Computed values

Crystal  System  Functional  Remark  Result
silanol-terminated SiO2 (α-cristobalite, (101) face) with 4.9 single ≡Si–OH sites per nm²  C atom (in C9H23Al2O2; bonded to 3 H and Al; one of 3 alike) of the adsorbed product of the step O-SiMe3* + [AlMe2(OiPr)]2 → O-Al2Me3(OiPr)2* + SiMe4 (earlier: SiMe3(NMe2) binds at O-H and loses NMe2 as HNMe2), coverage 0.61 per nm²  PBEsol ΔSCF on r²SCAN+rVV10 geometries  not checked against measurements; the product may have lower forms  core-level C 1s binding-energy shift (relative to C bonded to 3 H and Al in gaseous [AlMe2(OiPr)]2) -0.01 eV
rutile TiO2 with 1 Sb for Ti and 1 N for O in 8 formula units  lowest arrangement found, stress-free, space group Imm2, the ideal rutile cell's axes a ≤ b  DFT-PBEsol  the same calculation in r2SCAN+rVV10 missed its lab check; functionals disagree on how polar it is; the cell is polar, so this may be a frozen ferroelectric's response; undoped rutile TiO2 comes out much too soft  frequency of the soft mode polarized along a 64 cm⁻¹; soft phonon frequency for polarization along b 64 cm⁻¹; soft-mode frequency (E ∥ c) 73 cm⁻¹; soft-mode fraction of the ionic dielectric constant along a 0.11; soft-mode dielectric strength normalised to the sum over all polar phonons (E ∥ b) 0.11; soft-mode fraction of the ionic dielectric constant along c 0.71